cubic BN (boron nitride) [F-43m, cubic], Na_B defect, defect charge of -2; hybrid DFT (HSE06); onsite force constant Φii of the sodium atom along any direction: 23.9 eV/Å²
3C-carborundum [F-43m, cubic], Na_C defect, defect charge +3, Na relaxes away from the ideal site; DFT (r2SCAN) (remark: rough, as an atom is too loosely held to be harmonic); Na self-force constant along the softest principal axis: 4.8 eV/Å²; intermediate principal value of the onsite force-constant tensor Φii of the sodium atom: 10.8 eV/Å²; largest eigenvalue of the on-site force-constant matrix of Na: 12.5 eV/Å²
alpha-aluminum(III) oxide [R-3c, rhombohedral], Na_i defect, defect charge of +1; hybrid DFT (HSE06); Na self-force constant along the softest principal axis: 16.5 eV/Å²; intermediate principal value of the onsite force-constant tensor Φii of the sodium atom: 16.5 eV/Å²; largest eigenvalue of the on-site force-constant matrix of Na: 29.5 eV/Å²